When ordered ZnGeAs1.5P0.5 in C2, monoclinic is calculated with PBE, the volumetric mass density is 4.869 g/cc, the mean nearest-neighbor separation is 2.415 Å, the length of lattice vector a is 12.55 Å, the b-axis lattice constant is 5.696 Å, the lattice constant c is 5.672 Å and the conventional-cell β is 116.6 degrees.

We ran PBEsol on Sr4Hf2ZrTiO12 in P4/m and found that its volumetric mass density is 6.579 g/cc, its mean nearest-neighbor separation is 2.131 Å, its length of lattice vector a is 5.661 Å, its lattice constant c is 8.178 Å, its average distance from Ti to its 6 nearest neighbors is 1.976 Å and its average distance from Zr to its 6 nearest neighbors is 2.076 Å.

When TlVO3 in R-3, rhombohedral is calculated with PBEsol, the volumetric mass density is 4.180 g/cc, the mean nearest-neighbor separation is 1.783 Å, the length of lattice vector a is 5.896 Å, the lattice constant c is 24.02 Å and the average distance from Tl to its 3 nearest neighbors is 2.163 Å. Experimentally, TlVO3 (Pbcm) has a density of 6.09 g/cm³ (290 K).

We ran LDA on Hf3W3C5N in P31m, trigonal and found that its volumetric mass density is 14.59 g/cc, its mean nearest-neighbor separation is 2.201 Å, its length of lattice vector a is 5.172 Å, its lattice constant c is 5.703 Å, its average distance from N to its 6 nearest neighbors is 2.238 Å and its average distance from C to its 6 nearest neighbors is 2.239 Å.

We ran PBE on K4Na2Al2AsP3 in Cm and found that its volumetric mass density is 2.229 g/cc, its mean nearest-neighbor separation is 2.813 Å, its length of lattice vector a is 16.24 Å, its b-axis lattice constant is 6.368 Å, its lattice constant c is 6.702 Å and its conventional-cell β is 114.2 degrees.

When ordered Al0.5In0.25Ga0.25Te in I222, orthorhombic is calculated with PBEsol, the volumetric mass density is 5.674 g/cc, the mean nearest-neighbor separation is 2.811 Å, the length of lattice vector a is 6.604 Å, the b-axis lattice constant is 8.141 Å, the lattice constant c is 8.153 Å and the average distance from In to its 4 nearest neighbors is 3.359 Å.

We ran PBEsol on YScAl2N4 in P1, triclinic and found that its volumetric mass density is 4.671 g/cc, its mean nearest-neighbor separation is 2.066 Å, its length of lattice vector a is 5.329 Å, its b-axis lattice constant is 6.168 Å, its lattice constant c is 6.341 Å and its average distance from Sc to its 6 nearest neighbors is 2.212 Å.

When ordered Hf0.75Zr0.25Mn2 in P3m1, trigonal is calculated with PBEsol, the volumetric mass density is 10.86 g/cc, the mean nearest-neighbor separation is 2.537 Å, the length of lattice vector a is 4.836 Å, the lattice constant c is 8.046 Å, the average distance from Zr to its 16 nearest neighbors is 2.886 Å and the average distance from Hf to its 16 nearest neighbors is 2.881 Å.

When ordered GaTe0.25Se0.375S0.375 in P3m1, trigonal is calculated with PBE+D3(BJ), the volumetric mass density is 4.823 g/cc, the mean nearest-neighbor separation is 2.454 Å, the length of lattice vector a is 3.791 Å, the lattice constant c is 31.70 Å, the average distance from Se to its 3 nearest neighbors is 2.481 Å and the average distance from S to its 3 nearest neighbors is 2.403 Å.

When In3AlGa2S3Se3 in Cm, monoclinic is calculated with PBE+D3(BJ), the volumetric mass density is 4.634 g/cc, the mean nearest-neighbor separation is 2.490 Å, the length of lattice vector a is 6.588 Å, the b-axis lattice constant is 11.41 Å, the lattice constant c is 16.09 Å and the conventional-cell β is 90.00 degrees.

We ran PBE on TaTiSi2 in Pmmm, orthorhombic and found that its volumetric mass density is 7.741 g/cc, its mean nearest-neighbor separation is 2.598 Å, its average distance from Ti to its 12 nearest neighbors is 2.811 Å and its average distance from Ta to its 12 nearest neighbors is 2.811 Å.

When ordered In0.4Sc0.6N in Immm, orthorhombic is calculated with PBEsol, the volumetric mass density is 6.137 g/cc, the mean nearest-neighbor separation is 2.246 Å, the length of lattice vector a is 3.229 Å, the b-axis lattice constant is 4.553 Å, the lattice constant c is 16.00 Å and the average distance from In to its 6 nearest neighbors is 2.305 Å.